Task: estimate the r2SCAN result for Mg2Cd2HgSe5 in Imm2.
Answer: CBM effective mass 0.14 m0

Q: What does OFR2 give for Sr3CaTa2O9 in P-3m1?
A: The CBM effective mass is 0.64 m0.

Q: What does rVV10 give for CdGaAlSeS2Te in P1?
A: The CBM effective mass is 0.17 m0.

Task: estimate the rVV10 result for YPSe4 in P-1.
Answer: CBM effective mass 0.60 m0